formula & space group & functional & average distance from the Mo site to its 8 nearest neighbors [Å] \\
\hline
TaMoW₂ & P2/m & DFT (r2SCAN) & 2.759 \\